AlMe3 adsorbed on bare InAs(110), coverage 0.64 per nm², intact; rev-vdW-DF2//r2SCAN+rVV10 (remark: the same calculation in r2SCAN+rVV10 missed its lab check); adsorption energy with respect to half a free trimethylaluminium dimer: -0.55 eV
amorphous SiOCN with 11% H (modelled as Si40O40N18C10H14), one Ar atom; transition-state theory on r2SCAN+rVV10 (remark: not checked against measurements; the glass is a bond-switching model; may hold only below about 10^5 Pa; uncertain by an order of magnitude or more; a real film may be far more permeable); 5-cell median of log₁₀ permeability at 25 °C in the dilute limit, with permeability in mol·m/(m²·s·Pa): -32.1
splitting of surface-bound CHOH into surface-bound COH and one hydrogen adatom on the (001) face of beta-Mo2N terminated by molybdenum and nitrogen; RPBE//rev-vdW-DF2 (remark: the program warned about an electronic state; only an estimate, as no saddle converged); Ea from the adsorbed reactant: 0.25 eV
fluorinated monoclinic HfO2(-111), with 18.3 F per nm², Mo atom (bonded to 2 O and 2 Cl, and to F of the surface) of intact adsorbed MoO2Cl2, coverage 0.76 per nm²; r2SCAN ΔSCF on r2SCAN+rVV10 geometries (remark: its lab check passed, but had no case like this; the surface is metastable, as it has a lower form; its calibration, in a metal, may not carry over; a bond of the surface opens; less sure, as electrons probably drifted into a level that the hole pulls down; functionals disagree widely; less sure for a transition metal in a compound); EB(Mo 3d5/2) (adsorbate-free surface E_vac = 0, calibrated to one experimental line): 239.82 eV
gas-phase dissociation MoCpCl⁺ → MoCl⁺ + Cp; ωB97M-V//ωB97X-D3(BJ) (remark: not checked against measurements); ΔE_diss(0 K): 5.19 eV
the aqueous cleavage of the Ge-O bond of Ge(OH)2F-OGe(OH)3 (a cluster model of GeO2) by F⁻, 3 further explicit waters, etchant at 1 mol/L, associative path; LC-ωPBE-D3(BJ)/SMD//B3LYP-D4 (remark: this method missed its lab check); largest free energy barrier at 25 °C measured from the reactants or any preceding minimum: 50.8 kJ/mol; log10 k (Eyring, per bond, k in s⁻¹, 25 °C, 1 M etchant): 3.9
bare amorphous Al2O3, MoCl5 adsorbed, 1.11 nm² cell; r2SCAN+rVV10 (remark: one patch of a glass that a learned potential made; the adsorbed molecule has a nearly broken bond); Δμz of the cell on adsorption, with z along the outward normal and positive meaning positive end outward: -0.05 e Å; shift in the adsorption energy due to zero-point vibrations: 0.03 eV; harmonic adsorption entropy at 250 °C and 1 bar: -193 J/(mol K)
bare ruthenium(0001), reaction HfCp(NMe2)3 → Hf(C5H5)(NMe2)2* + NMe2* (HfCp(NMe2)3 = (cyclopentadienyl)tris(dimethylamido)hafnium) at a full inhibitor layer of pyridine (bound by pyridine → pyridine*; 2.5 per nm²), 1.57 nm² cell; r2SCAN+rVV10 (remark: not checked against measurements; the inhibitors move aside, over an unknown barrier); transition-state level, with the zero of energy at the separated reactants: 0.85 eV; transition-state energy relative to the adsorbed state: 1.86 eV; shift of the transition-state energy by the inhibitor, inhibited less uninhibited surface, each at its best site: 3.34 eV; reaction energy from the separated reactants to the adsorbed products: -0.12 eV